Simulation summary

We ran r2SCAN meta-GGA on La5RuSi2 (space group Pbam, #55) and found that its 11 component of the elastic stiffness tensor in Voigt notation is 68.1 GPa, its 12 component of the elastic stiffness tensor in Voigt notation is 37.6 GPa, its 13 component of the elastic stiffness tensor in Voigt notation is 36.0 GPa, its 22 component of the elastic stiffness tensor in Voigt notation is 88.8 GPa, its 23 component of the elastic stiffness tensor in Voigt notation is 44.0 GPa and its 33 component of the elastic stiffness tensor in Voigt notation is 97.1 GPa. We ran r2SCAN meta-GGA on BaNiCuSi (space group P63mc, #186) and found that its absorption cross section per unit volume of a small sphere in water from 400 to 700 nm is 30 μm²/μm³ and its absorption cross section per unit volume of a small sphere in water from 700 to 1350 nm is 6.2 μm²/μm³. We ran r2SCAN meta-GGA on Ca3Rh (space group P63/m, #176) and found that its average interband ε₂ between 800 and 2500 nm is 36. When C16H20S2Si2 (space group P21/c) is calculated with r2SCAN+rVV10, the electron effective mass m* is 3.50 m_0. We ran r2SCAN meta-GGA on zircon-type PbThV2O8 (space group I-4m2, #119) and found that its electron effective mass m* is 1.60 m_0. When CuGa2Se3I (space group Cm, #8) is calculated with r2SCAN+rVV10, the energy separation between the two highest valence bands is 0.26 eV. We ran r2SCAN meta-GGA on Ca2NiPtZn (space group Imm2, #44) and found that its ε′(633 nm) is -5.0 and its Im(ε) at 633 nm is 13. When Li2InGaSe4 (space group I-4, #82) is calculated with r2SCAN+rVV10, the in-plane (ab) hole effective mass is 0.99 m_0 and the m_h* (∥ c) is 0.80 m_0. When MnPa2SeS4 (space group C2/m, #12) is calculated with r2SCAN meta-GGA, the mean Mn Bader volume is 11.7 Å3, the mean Pa Bader volume is 19.1 Å3, the mean Se Bader volume is 25.4 Å3 and the mean S Bader volume is 23.4 Å3. When Ba2VO2F5 (space group P-1, #2) is calculated with r2SCAN meta-GGA, the formation energy per atom is -3.60 eV atom⁻¹. When Na8Ti5O14 (space group P-1, #2) is calculated with r2SCAN meta-GGA, the energy above the hull (EAH) is 0.0 meV/atom, the cohesive energy is 5.41 eV atom⁻¹ and the calculated density is 3.42 g/cm^3. When YScMg6 (space group P-6m2) is calculated with r2SCAN meta-GGA, the calculated bandgap is 0.00 eV. When Pd12Sn3Sb (space group P4/mmm, #123) is calculated with r2SCAN meta-GGA, the minimum palladium–tin bond distance d_min is 2.81 Å, the shortest Pd–Pd distance is 2.82 Å and the minimum palladium–antimony bond distance d_min is 2.83 Å. We ran r2SCAN meta-GGA on ScCrPt4Ga2 (space group P4/mmm) and found that its net spin moment is 0.00 μ_B/atom. When C12H21N2NaS (space group P-1, #2) is calculated with r2SCAN+rVV10, the minimum carbon–hydrogen bond distance d_min is 1.08 Å, the shortest C–C distance is 1.39 Å, the minimum carbon–nitrogen bond distance d_min is 1.46 Å, the minimum carbon–sulfur bond distance d_min is 1.76 Å and the minimum sodium–nitrogen bond distance d_min is 2.52 Å. We ran r2SCAN+rVV10 on Na3SrEu2Sb2As (space group Amm2) and found that its minimum sodium–arsenic bond distance d_min is 2.98 Å, its minimum sodium–antimony bond distance d_min is 3.12 Å, its minimum europium–arsenic bond distance d_min is 3.19 Å and its minimum strontium–arsenic bond distance d_min is 3.28 Å.